Simulation summary

1. Ta2MoWN4 (P-6m2), (1+1) SL: GGA-PBEsol average volume per atom 10.3 Å^3/atom
2. MoWS2Te2 (P3m1), (2+2) SL: PET-MAD-S 1.6+D3(BJ) (machine-learned potential) average volume per atom 21.1 Å^3/atom
3. Mn6Hg2CN (P4/mmm): GGA-PBE average volume per atom 13.1 Å^3/atom
4. HfZrCN (Pm), (2+2) SL: PET-OMAD-S (machine-learned potential) average volume per atom 12.0 Å^3/atom
5. PdIrCo4Pt2 (P2/c), (2+2) SL: SevenNet-0 (machine-learned potential) average volume per atom 13.4 Å^3/atom
6. AlGaP2 (P-4m2), 4 + 4 superlattice: PBE+D3 average volume per atom 20.8 Å^3/atom
7. Li2Ag3Au3 (P-3m1), (2+2) SL: PET-MAD-S 1.6 (machine-learned potential) average volume per atom 16.6 Å^3/atom
8. SnMoNi6 (Pmm2), 1 + 1 superlattice: PET-OMat-S (machine-learned potential) average volume per atom 12.3 Å^3/atom